Relaxed structures from a DFT study of the aqueous equilibrium [Sn(C2H4NO2)(OH)3(H2O)] + C2H5NO2 ⇌ [Sn(C2H4NO2)2(OH)2] + 2 H2O; ligand, in any protonation state: glycinate

They can include metastable forms and fragments. Learned potentials proposed many of the starting structures.

A dissolved species (4 C, 10 H, 2 N, 6 O and 1 Sn atoms, singlet), relaxed in B3LYP-D4 in a continuum of water:
23
pbc="F F F"
Sn -0.204 -0.604 -0.686
N 1.058 0.907 -1.717
C 0.99 2.207 -1.017
C -0.257 2.34 -0.14
O -0.561 3.446 0.308
O -0.92 1.258 0.116
H 0.718 0.995 -2.681
H 2.025 0.573 -1.78
H 1.012 3.041 -1.731
H 1.86 2.302 -0.351
N -1.216 -1.524 1.067
C -0.486 -1.204 2.312
C 0.971 -0.815 2.055
O 1.75 -0.745 3.006
O 1.305 -0.545 0.834
H -2.19 -1.21 1.12
H -1.245 -2.538 0.913
H -0.967 -0.343 2.798
H -0.51 -2.05 3.011
O -1.756 -0.717 -1.969
O 0.725 -2.235 -1.418
H -2.373 0.02 -1.837
H 0.272 -2.56 -2.212

A dissolved species (4 C, 12 H, 2 N, 7 O and 1 Sn atoms, singlet), relaxed in B3LYP-D4 in a continuum of water:
26
pbc="F F F"
Sn 0.776 0.015 -0.707
N -2.506 -0.64 -1.165
C -2.924 -0.755 0.248
C -1.82 -0.537 1.282
O -0.608 -0.307 0.922
O -2.166 -0.603 2.467
H -3.303 -0.793 -1.794
H -2.08 0.294 -1.372
H -3.719 -0.02 0.44
H -3.344 -1.758 0.41
N 1.579 1.516 0.742
C 2.268 0.854 1.866
C 2.652 -0.591 1.546
O 2.128 -1.124 0.49
O 3.412 -1.194 2.306
H 0.818 2.114 1.075
H 2.225 2.121 0.226
H 3.174 1.403 2.155
H 1.597 0.822 2.736
O 0.007 -1.707 -1.485
O -0.611 1.348 -1.413
O 2.267 0.356 -2.042
H 0.381 -1.889 -2.362
H 1.913 0.716 -2.871
H -0.372 1.677 -2.294
H -1.745 -1.319 -1.407

A dissolved species (4 C, 14 H, 2 N, 8 O and 1 Sn atoms, singlet), relaxed in B3LYP-D4 in a continuum of water:
29
pbc="F F F"
Sn -1.091 -1.052 -1.2
N -2.072 -0.25 0.679
C -1.251 0.274 1.79
C -0.551 1.591 1.456
O 0.433 1.902 2.178
O -0.998 2.296 0.507
H -2.767 0.453 0.401
H -2.617 -1.049 1.021
H -0.507 -0.478 2.075
H -1.893 0.459 2.668
N 2.643 1.378 0.554
C 2.885 -0.08 0.664
C 1.701 -0.92 0.199
O 1.743 -2.139 0.386
O 0.75 -0.265 -0.369
H 3.487 1.905 0.812
H 2.389 1.648 -0.405
H 3.108 -0.319 1.712
H 3.76 -0.343 0.053
O -0.03 -1.248 -2.919
O -1.355 1.103 -1.759
O -2.945 -1.467 -1.91
O -0.89 -2.877 -0.357
H -3.285 -0.737 -2.45
H 0.026 -2.924 -0.018
H -0.702 1.406 -2.412
H -0.595 -1.627 -3.611
H -1.238 1.676 -0.932
H 1.862 1.684 1.188

A dissolved species (4 C, 10 H, 2 N, 6 O and 1 Sn atoms, singlet), relaxed in B3LYP-D4 in a continuum of water:
23
pbc="F F F"
Sn -0.113 0.881 0.009
N -2.164 0.129 0.416
C -2.109 -1.192 1.076
C -0.767 -1.449 1.764
O -0.662 -2.399 2.542
O 0.214 -0.661 1.462
H -2.702 0.083 -0.455
H -2.636 0.814 1.014
H -2.913 -1.296 1.816
H -2.236 -1.978 0.318
N 2.06 0.68 -0.402
C 2.341 -0.595 -1.097
C 1.106 -1.17 -1.791
O 1.244 -2.097 -2.592
O -0.043 -0.666 -1.472
H 2.592 0.747 0.472
H 2.347 1.478 -0.979
H 2.67 -1.341 -0.359
H 3.141 -0.47 -1.839
O 0.039 2.205 1.527
O -0.602 2.148 -1.485
H -0.021 3.115 1.197
H -0.787 3.036 -1.14

A dissolved species with 12 outer waters (4 C, 34 H, 2 N, 18 O and 1 Sn atoms, singlet), relaxed in B3LYP-D4 in a continuum of water:
59
pbc="F F F"
Sn 0.868 0.503 -0.065
N 1.935 2.138 -1.098
C 2.015 3.343 -0.251
C 0.969 3.354 0.864
O 0.768 4.39 1.496
O 0.357 2.237 1.109
H 1.398 2.324 -1.962
H 2.869 1.825 -1.38
H 1.897 4.254 -0.852
H 3 3.378 0.236
N 0.204 -0.771 1.582
C 1.069 -0.577 2.762
C 2.466 -0.077 2.395
O 3.374 -0.133 3.224
O 2.61 0.421 1.207
H -0.792 -0.625 1.837
H 0.286 -1.756 1.258
H 0.62 0.181 3.421
H 1.167 -1.511 3.331
O -0.865 0.655 -1.106
O 1.705 -0.902 -1.257
H -1.557 1.204 -0.653
H 1.068 -1.59 -1.558
O -2.338 -1.442 -1.777
H -2.721 -1.281 -2.653
H -1.771 -0.639 -1.58
O 0.678 -3.531 0.786
H 0.347 -3.452 -0.135
H 1.639 -3.343 0.694
O -0.086 -2.955 -1.835
H -0.972 -2.517 -1.899
H -0.015 -3.542 -2.602
O -2.524 -0.507 2.458
H -3.149 -0.614 1.695
H -2.802 -1.148 3.129
O 3.271 -2.597 0.255
H 2.802 -1.943 -0.321
H 3.775 -3.154 -0.355
O -1.97 2.207 2.634
H -2.161 1.247 2.721
H -1.085 2.241 2.212
O 5.012 0.819 -0.252
H 4.244 0.69 0.34
H 4.712 0.443 -1.109
O -0.138 2.22 -3.235
H -0.515 1.602 -2.562
H 0.065 1.663 -4.001
O -4.06 -0.59 0.233
H -4.982 -0.936 0.201
H -3.564 -1.01 -0.506
O -2.998 1.98 0.009
H -3.518 1.149 0.088
H -2.725 2.18 0.932
O 3.939 -0.27 -2.624
H 3.729 0.4 -3.292
H 3.069 -0.503 -2.208
O -6.67 -1.494 0.269
H -7.204 -1.176 -0.477
H -6.745 -2.461 0.224
